YAu₂ [I4/mmm] / vdW-DF3-opt2 / average DOS within approximately ±0.2 eV of the Fermi level 0.376 states/eV per atom / Fermi velocity averaged over the Fermi surface 6.371 10⁵ m/s